When hexagonal GaN(10-10) on a monoclinic GdNbO4(110) substrate is calculated with r²SCAN+rVV10 with HSE06 band edges (remark: 4f levels left out), the valence band discontinuity ΔEv (positive if higher in the film) is 1.53 eV and the conduction band discontinuity ΔEc (positive if higher in the film) is -0.46 eV. We ran r²SCAN with HSE06 band edges on a PtCoO2/Si(111) Schottky junction (remark: this method failed its lab check) and found that its n-type Schottky barrier is 0.05 eV and its p-type Schottky barrier is 1.07 eV. When the In0.4375Al0.5625As0.8125P0.1875/Hg0.375Zn0.625S0.5Te0.5 interface on InAs0.0625P0.9375(110) is calculated with HSE06 with spin–orbit coupling, the valence band discontinuity ΔEv (positive if higher in the first layer) is -0.078 eV, the theoretical band gap Eg of the first layer is 1.525 eV and the theoretical band gap Eg of the second layer is 1.114 eV. We ran HSE06 on I-42d ZnSnSb2(100) on I-42d CuInTe2(001), fit 2 (remark: not checked against measurements) and found that its valence band discontinuity ΔEv (positive if higher in the film) is 0.08 eV and its conduction band discontinuity ΔEc (positive if higher in the film) is -0.39 eV. When PtSTe on PdS2 is calculated with r²SCAN+rVV10 with HSE06 band edges, the conduction band discontinuity ΔEc (positive if higher in the top layer) is 0.201 eV. When Ir3Zr deposited on a-HfO2 is calculated with r2SCAN (remark: a learned potential made the glass; this method failed a lab check: effective work function on HfO₂), the gate electrode EWF is 4.378 eV. We ran r²SCAN+rVV10 with HSE06 band edges on the tetragonal FePd(001)/SiO2(100) (P41212) interface (remark: this method failed a lab check: a barrier's change between two metals on one substrate) and found that its n-type Schottky barrier is 2.93 eV and its p-type Schottky barrier is 4.62 eV. When cubic ZrB12(100)/orthorhombic ZnAs(100) is calculated with r²SCAN+rVV10 (remark: this method failed a lab check: work of separation), the work of interfacial separation is 1.46 J/m2. When Cu3Au(111) on GaN(10−10) (wurtzite structure) is calculated with r²SCAN+rVV10 (remark: this method failed its lab check), the work of separation (WoS) is 1.80 J/m2, the work of adhesion Wad (at most 2γ_metal) is 1.80 J/m2 and the contact angle (CA) is 84 degrees. We ran r²SCAN+rVV10 on cubic Ag(100)/trigonal CaSb2O6(10-12) (remark: this method failed a lab check: work of separation) and found that its work of interfacial separation is 0.97 J/m2. We ran r2SCAN on MgAu on Ge(110) and found that its interface energy is 0.69 J/m2. When Ni(111) on CaZrO3(001) (orthorhombic perovskite structure) is calculated with r²SCAN+rVV10 (remark: this method failed a lab check: a work of adhesion's change between two substrates), the work of separation (WoS) is 1.46 J/m2, the work of adhesion Wad (at most 2γ_metal) is 1.46 J/m2 and the contact angle (CA) is 114 degrees. We ran r²SCAN+rVV10 on tetragonal MgGeAs2(110) on a tetragonal CdSiAs2(110) substrate, coincidence cell 2 (remark: this method missed its lab check) and found that its valence band discontinuity ΔEv (positive if higher in the film) is -0.04 eV and its conduction band discontinuity ΔEc (positive if higher in the film) is 0.06 eV. When a Ti3Ga/6H-SiC(000-1) Schottky junction is calculated with r2SCAN, the interface energy is 0.32 J/m2. We ran r²SCAN with HSE06 band edges on crystalline MoNbN2 on amorphous Al2O3 with 2 O/nm² between them (remark: a learned potential made the glass; doubtful) and found that its p-type Schottky barrier is 3.812 eV. We ran r²SCAN with HSE06 band edges on a Cu2Sb/Ge(001) Schottky junction (remark: this method failed its lab check) and found that its n-type Schottky barrier is 0.56 eV and its p-type Schottky barrier is 0.09 eV. When cubic Fe(100)/tetragonal SrS2(112) is calculated with r²SCAN+rVV10, the shortest nearest-neighbour distance across the interface is 2.29 Å and the interface dipole is 0.96 eV. We ran r²SCAN+rVV10 on cubic TiCoSb(100)/cubic PtAs2(100) and found that its work of interfacial separation is 2.57 J/m2, its shortest nearest-neighbour distance across the interface is 2.50 Å and its interface dipole is -1.29 eV. We ran r²SCAN+rVV10 on hexagonal Ti(0001)/6H SiC(10-10) and found that its shortest nearest-neighbour distance across the interface is 2.24 Å. When Sr3Ca deposited on a-HfO2 is calculated with r2SCAN (remark: a learned potential made the glass; this method failed a lab check: effective work function on HfO₂), the gate electrode EWF is 3.234 eV. We ran r²SCAN+rVV10 on bilayer BiOBr (remark: this method failed a lab check: normal stiffness) and found that its interfacial normal stiffness is 40.4 GPa/nm. We ran r²SCAN+rVV10 on P-3m1 Sb2Te(0001) on Pm-3m YbIn(110) and found that its work of interfacial separation is 0.93 J/m2, its shortest nearest-neighbour distance across the interface is 2.92 Å and its contact potential is 0.56 eV. We ran r²SCAN+rVV10 on tetragonal ZrGeO4(001)/cubic SrN2O6(100) and found that its work of interfacial separation is 0.49 J/m2, its shortest nearest-neighbour distance across the interface is 2.33 Å and its interface dipole is -0.44 eV. When orthorhombic GeSe(100)/rhombohedral CuInO2(11-20) is calculated with r²SCAN+rVV10, the work of interfacial separation is 0.83 J/m2, the shortest nearest-neighbour distance across the interface is 1.96 Å and the interface dipole is 0.23 eV.